DFT results

overall reaction TiCl4(g) + 12 SiH2I2(g) = TiSi2(s) + 6 SiI4(g) + 4 SiH3Cl(g) + 6 H2(g) | r²SCAN+rVV10//rev-vdW-DF2 (remark: this method missed its lab check, putting depositions too far uphill) | electronic reaction energy: 0.17 eV | reaction free energy with each gas at 1 bar (200 °C): -0.52 eV | reaction free energy with each gas at 1 bar (300 °C): -0.64 eV | reaction free energy with each gas at 1 bar (400 °C): -0.76 eV
MoO2Br2(g) + 5/2 SiH4(g) → MoSi2(s) + 1/2 SiBr4(g) + 3 H2(g) + 2 H2O(g) | rev-vdW-DF2 (remark: this method missed its lab check, putting depositions too far uphill) | electronic reaction energy: -2.68 eV | reaction free energy with each gas at 1 bar (200 °C): -3.32 eV | reaction free energy with each gas at 1 bar (300 °C): -3.50 eV | reaction free energy with each gas at 1 bar (400 °C): -3.69 eV
reaction Ni(EtCp)2(g) + 37 O3(g) → Ni(s) + 14 CO2(g) + 37 O2(g) + 9 H2O(g) | optB88-vdW//rev-vdW-DF2 (remark: this method missed its lab check, putting depositions too far uphill) | electronic reaction energy: -127.55 eV | reaction free energy with each gas at 1 bar (200 °C): -141.98 eV | reaction free energy with each gas at 1 bar (300 °C): -145.13 eV | reaction free energy with each gas at 1 bar (400 °C): -148.19 eV
the reaction 1/3 AlH3(N(CH3)3)(g) + 1/4 [CuCl]4(g) → Cu(s) + 1/3 AlCl3(g) + 1/3 N(CH3)3(g) + 1/2 H2(g) | RPBE//rev-vdW-DF2 (remark: this method missed its lab check, putting depositions too far uphill) | electronic reaction energy: -0.96 eV | reaction free energy with each gas at 1 bar (200 °C): -1.26 eV | reaction free energy with each gas at 1 bar (300 °C): -1.32 eV | reaction free energy with each gas at 1 bar (400 °C): -1.38 eV
reaction Mo(acac)3(g) + 3/2 CH3CH(CH3)OH(g) → Mo(s) + 3/2 CH3C(CH3)O(g) + 6 C2H4(g) + 3 CO2(g), acac: acetylacetonate | rev-vdW-DF2 (remark: this method missed its lab check, putting depositions too far uphill) | electronic reaction energy: 5.63 eV | reaction free energy with each gas at 1 bar (200 °C): -1.02 eV | reaction free energy with each gas at 1 bar (300 °C): -2.27 eV | reaction free energy with each gas at 1 bar (400 °C): -3.51 eV
the reaction Co(acac)2(g) + 0.6735 SiH(CH3)3(g) → Co(s) + 0.6735 Si(CH3)3(OC(CH3)(CHC(CH3)(O)))(g) + 0.9388 CHCCHCO(g) + 6/7 CO2(g) + 2.02 CH4(g), acac: acetylacetonate | r²SCAN+rVV10//rev-vdW-DF2 (remark: this method missed its lab check, putting depositions too far uphill) | electronic reaction energy: 2.38 eV | reaction free energy with each gas at 1 bar (200 °C): -0.07 eV | reaction free energy with each gas at 1 bar (300 °C): -0.54 eV | reaction free energy with each gas at 1 bar (400 °C): -1.00 eV
net deposition reaction HfBr4 (g) + 2 SiH4 (g) -> HfSi2 (s) + 2 H2 (g) + 4 HBr (g) | RPBE//rev-vdW-DF2 (remark: this method missed its lab check, putting depositions too far uphill) | electronic reaction energy: 3.92 eV | reaction free energy with each gas at 1 bar (200 °C): 2.17 eV | reaction free energy with each gas at 1 bar (300 °C): 1.84 eV | reaction free energy with each gas at 1 bar (400 °C): 1.50 eV
balanced reaction WF6(g) + 3 HCHO(g) ⟶ W(s) + 6 HF(g) + 3 CO(g) | rev-vdW-DF2 (remark: this method missed its lab check, putting depositions too far uphill) | electronic reaction energy: 4.00 eV | reaction free energy with each gas at 1 bar (200 °C): 0.49 eV | reaction free energy with each gas at 1 bar (300 °C): -0.20 eV | reaction free energy with each gas at 1 bar (400 °C): -0.90 eV